Simulation summary

HISS predicts that a vacancy of O in monoclinic HfO2 (P21/c) (on the O site with 4 Hf neighbours at a mean 2.20 Å, net spin 1 μB at charge -1 and 2 μB at charge -2) (remark: the spin is unsure; such barriers missed their lab check, and real ones can be far lower) has a height of the crossing point above the initial-state minimum in the configuration coordinate diagram, electron capture at q = -1 of 0.12 eV.

HSE06 predicts that antimony replacing silicon in beta-Si3N4 (P6_3/m, #176) (spin state with total moment 0 μB for defect charge -1 and 1 μB for defect charge -2) (remark: it has rearranged away from the named sites; such barriers missed their lab check, and real ones can be far lower) has a height of the crossing point above the initial-state minimum in the configuration coordinate diagram, electron capture at q = -1 of 0.02 eV and a non-radiative electron-capture barrier by Marcus theory, starting from charge state -1 of 0.02 eV.

HISS gives Ir on Si's site in alpha-quartz SiO2 (P3221) (net spin 2 μB at charge -1 and 1 μB at charge -2) (remark: from an extrapolated curve; such barriers missed their lab check, and real ones can be far lower) a height of the crossing point above the initial-state minimum in the configuration coordinate diagram, electron capture at q = -1 of 0.06 eV.

HISS gives rhenium replacing gallium in wurtzite GaN (spin state with total moment 0 μB for defect charge +4 and 1 μB for defect charge +3) (remark: an unsure charge correction; such barriers missed their lab check, and real ones can be far lower) a hole capture barrier Eb (classical, CCD, initial charge state q = +3) of 0.04 eV and a nonradiative hole capture barrier in the Marcus approximation, charge state +3 before capture of 0.04 eV.

DD-r2SCAN predicts that interstitial oxygen in monoclinic InGaZnO4 (P2/m, #10) (cation-ordered cell, M = 1 μB at charge +1, M = 0 μB at charge 0) (remark: such barriers missed their lab check, and real ones can be far lower) has a height of the crossing point above the initial-state minimum in the configuration coordinate diagram, electron capture at q = +1 of 0.22 eV.